{"formula": "Fe3CoPt4", "sg": "P4/mmm", "xc": "PBEsol", "average volume per atom [A^3/atom]": 13}
{"formula": "calcium bismuth antimonide (Ca2BiSb)", "sg": "R3m, #160", "xc": "HSE12s", "DOS within ~0.4 eV of E_F [states/eV per atom]": 0.096}
{"formula": "Ta2NbVW2Mo2", "sg": "Cmcm, #63", "xc": "PET-MAD-S 1.6 (machine-learned potential)", "bulk elastic modulus [GPa]": 179}
{"formula": "Pb6SnSSe6", "sg": "Cm, #8", "case": "neutral missing Pb atom (VPb) (site 3 of 6), 42-site supercell, all Δμ = 0 relative to the elemental phases", "xc": "r2SCAN", "energy of formation [eV]": 2.0}
{"formula": "Ta3RuSe8", "sg": "Cm", "case": "I substituting for Se (site 2 of 4), 1 in 16", "xc": "r2SCAN+rVV10", "substitution energy [eV]": 0.1}
{"formula": "potassium gold cadmium sulfide (KAuCdS2)", "sg": "P2/c, #13", "case": "(010)-oriented surface, 21.4 Å thick film", "xc": "HSE06", "VBM depth below vacuum [eV]": 5.4}
{"formula": "calcium cobalt silicide (CaCo2Si2)", "sg": "I4/mmm, #139", "xc": "r2SCAN", "average volume per atom [A^3/atom]": 15}
{"formula": "Ge8SSe7", "sg": "Pm, #6", "case": "As substitutional on Se (AsSe) (site 3 of 5), 1-in-14 replacement", "xc": "rVV10", "substitution energy [eV]": 1.3}